Calculations on Ag2B2S3Se [P1] (P1 order with 40% unlike pairs) with PET-OMat-S+D3(BJ) (machine-learned potential) (remark: doubtful: a label or description may not fit the structure that was computed) yield a relative energy taking the C2 atomic ordering with 46% unlike-species pairs as zero of 4.313 meV/atom.